{"formula": "mercury zinc telluride (HgZnTe2)", "sg": "P3m1", "case": "P3m1 ordered phase, 33% dissimilar pairs", "xc": "PET-MAD-S 1.6+D3(BJ) (machine-learned potential)", "formation energy [eV/atom]": -0.36}
{"formula": "NaGaS2", "sg": "I4/mcm", "xc": "PET-OMat-S (machine-learned potential)", "formation energy [eV/atom]": -0.92}
{"formula": "MnGeCl6", "sg": "R3", "xc": "rev-vdW-DF2", "formation energy [eV/atom]": -1.01}
{"formula": "manganese aluminum carbide (Mn3AlC)", "sg": "Pm-3m", "xc": "PET-OMat-S (machine-learned potential)", "formation energy [eV/atom]": -0.26}